Calculated properties

compound & symmetry & method & remark & mixing energy relative to Ga$_{6}$AsP$_{5}$ and Al$_{6}$AsP$_{5}$ in the R3 structure [meV/atom] \\
\hline
Al$_{5}$GaAsP$_{5}$ & #146 & B1WC & doubtful: it includes the strain energy of another functional's geometry & 3.442 \\